Task: estimate the r²SCAN result for Li3AgCl4 (R3m).
Answer: formation energy from the elements -1.7 eV/atom

Q: What does AM05 give for MgIrLi2 (I4/mmm)?
A: The formation energy from the elements is 0.0 eV/atom.

Task: estimate the GGA-PBEsol result for Rb3TlNa2Li2Te4 (Fmm2).
Answer: formation energy from the elements -0.9 eV/atom

Q: What does MACE-MPA-0 (machine-learned potential) give for CrGa (P4/nmm)?
A: The formation energy from the elements is 0.0 eV/atom.

Task: estimate the SCAN result for BiAsO4 (I41/a) (remark: doubtful: it includes the strain energy of another functional's geometry).
Answer: formation energy from the elements -1.4 eV/atom
When BiAsO4 (phase not stated) is measured, the formation enthalpy is -795.21 kJ/mol (298.15 K).

Q: What does BEEF-vdW give for TiV2SnS8 (P2/m) (remark: doubtful: it relaxed to a cell whose proportions differ from the given one's by over 8%)?
A: The formation energy from the elements is -0.8 eV/atom.

Task: estimate the HSE result for In6Rh2Pt (P-3m1) (remark: doubtful: it includes the strain energy of another functional's geometry).
Answer: formation energy from the elements -0.4 eV/atom

Q: What does HSE give for Fe4IrNiGe2 (P-4m2) (remark: doubtful: it includes the strain energy of another functional's geometry)?
A: The formation energy from the elements is -0.2 eV/atom.